## solid Al(C14H26N3)(Me)2 (C14H26N3 has SMILES CC(C)(C)NCc1ccc(CNC(C)(C)C)[n-]1), molecular crystal, space group P-1, 2 formula units per primitive cell
PBE0-D4//rev-vdW-DF2 results
remark: the same calculation in rev-vdW-DF2 missed its lab check on differences between like compounds
electronic sublimation energy (no vibrational corrections): 123.3 kJ/mol
approximate solid-to-gas enthalpy change at 298 K (static energy change − 2RT): 118.3 kJ/mol
DFT-D4 dispersion term in the electronic sublimation energy: 118.0 kJ/mol

## solid Al2(C8H5F3NO)2(OtBu)4 (C8H5F3NO has SMILES [O-]C(=Cc1ccccn1)C(F)(F)F), molecular crystal, space group P21/c, 4 formula units per primitive cell
rev-vdW-DF2 results
remark: this method missed its lab check on differences between like compounds; this functional's sublimation energies depend on the pseudopotentials
electronic sublimation energy (no vibrational corrections): 166.2 kJ/mol
approximate solid-to-gas enthalpy change at 298 K (static energy change − 2RT): 161.2 kJ/mol
energy cost of breaking up the lattice into free molecules without geometry relaxation: 173.5 kJ/mol
ΔE$_{relax}$ (isolated molecule, crystal geometry → optimized geometry): -7.3 kJ/mol